Nb-Ru-Co-Al compound NbRuCoAl (P4mm), (001) biaxial strain, ε = -1.6% / GGA-PBE / DOS near EF (about ±0.2 eV): 0.816 states/eV per atom / Fermi velocity averaged over the Fermi surface: 2.716 10⁵ m/s
titanium sulfide (Ti5S8) (C2/m), (001) biaxial strain, ε = -1.2% / GGA-PBEsol / DOS near EF (about ±0.4 eV): 0.506 states/eV per atom / strain energy: 3.274 meV/atom / ⟨σ∥⟩ (tension positive): -2.055 GPa
InSe, sheet / HSE06@PBE / ionization potential: 5.8 eV
potassium platinum hydride (K2PtH4) (I4/mmm) / GGA-PBEsol / bulk elastic modulus: 18 GPa